DFT results

NbS₂, sheet, bilayer, one layer rotated by 180°, S at the hollow site
functional: LDA
average DOS within approximately ±0.2 eV of the Fermi level: 0.817 states/eV per atom

TaS₂, sheet, bilayer, one layer rotated by 180°, S at the hollow site
functional: rev-vdW-DF2
average DOS within approximately ±0.2 eV of the Fermi level: 0.753 states/eV per atom
adhesion energy between the two layers: 0.421 J m⁻²